DFT results

PET-OMAD-S (machine-learned potential) predicts that a (100)-oriented surface of AlZn2Mg2 (P4/mbm) (9.9 Å thick) has a surface energy σ of 0.97 J/m2. r2SCAN gives a (110)-oriented surface of BiAu4Pd5 (P4/mmm) (9.5 Å thick) a surface energy σ of 0.95 J/m2. r2SCAN gives a (100)-oriented surface of MoTi (Pmmn) (8.9 Å thick) a surface energy σ of 2.40 J/m2. HISS gives the (11-20) surface of Zr6AlO (R-3) (4.2 Å film) (remark: doubtful: it includes the strain energy of another functional's geometry) a surface energy σ of 2.10 J/m2. PBEsol predicts that a (001)-oriented surface of bismuth tetroxide (BiO2) (C2/c) (9.3 Å thick) has a surface energy σ of 1.10 J/m2. HSE06 gives a (11-20)-oriented surface of PrKO2 (R-3m) (3.6 Å thick) (remark: doubtful: it includes the strain energy of another functional's geometry) a surface energy σ of 0.29 J/m2. MACE-MPA-0 (machine-learned potential) predicts that a (11-20)-oriented surface of MoTaN (R3m) (4.4 Å thick) has a surface energy σ of 2.15 J/m2. HSE06 gives a (010)-oriented surface of CuYBaSe3 (P2_1/m) (6.1 Å thick) a surface energy σ of 0.73 J/m2.